First-principles data

[HSE] 8H-carborundum: theoretical band gap = 2.68 eV [experimental value: band gap = 2.86 eV (8H, indirect, exciton gap)]
[PET-OMAD-S (machine-learned potential)] WC-type zirconium monosulfide, (10-10) plane strained biaxially by +2% (remark: without LO-TO splitting): highest zone-center phonon = 317 cm-1